Computed values

Formula & Case & Theory & Remark & Result \\
\hline
CH$_3$ adsorbed on aluminum-terminated RuAl(100) with a precoverage of 2.5 ethylcyclopentadienyl per nm² & A = 1.61 nm² & rev-vdW-DF2 & this method missed its lab check on clean surfaces; the layer rearranges into a higher form than its reference, and a lower one may exist; the search may have missed a lower arrangement of the layer; the clean surface's cell may differ in width & change in adsorption energy from the clean surface (positive if weaker) 0.33 eV \\
a-InZnO (In:Zn = 1:3) & Zn atom (bonded to 4 O; 3.33 Å from the defect) at an O vacancy (charge +2; the missing O was bonded to 4 Zn; nearest metals Zn at 1.9 Å, Zn at 2.1 Å, Zn at 2.4 Å, Zn at 2.9 Å and Zn at 2.9 Å) & r²SCAN & such values missed their lab check; a learned potential made the glass & quadrupole coupling C_Q of ⁶⁷Zn -6.3 MHz; field-gradient asymmetry η 0.85 \\